{"formula": "clean C54-TiSi2(001)", "case": "surface Ti atom (bonded to 8 Si, and to Cl and Mo of the adsorbate; level with the adsorbate-free surface's top heavy atom) beside intact adsorbed MoOCl4, areal coverage of 0.64 per square nanometer", "xc": "PBEsol ΔSCF on r2SCAN+rVV10 geometries", "remark": "its lab check passed, but had no case like this; the thin slab distorts; the surface is metastable, as it has a lower form; partly dissociated, with a bond stretched by over 18%; its calibration, in a metal, may not carry over; at best metastable, as a reacted form is lower", "core-level Ti 2p3/2 binding energy (from the Fermi level, calibrated to one measured line) [eV]": 454.00}
{"formula": "o-Hf0.5Zr0.5O2(100) on a-SiO2", "case": "Zr atom (bonded to 7 O at 1.99 to 2.70 Å; 6.2 Å from the defect's centre; 1.3 Å into the orthorhombic Hf0.5Zr0.5O2 from the interface) at interstitial H (charge +1; 2.1 Å into the amorphous SiO2 from the interface) in a stack", "xc": "r2SCAN ΔSCF on HSE06 geometries", "remark": "atoms' shifts narrowly missed their lab check; one small model of the interface; the alloy is an ordered stand-in", "core-level Zr 3d binding-energy shift (relative to the same atom without the defect) [eV]": 0.26}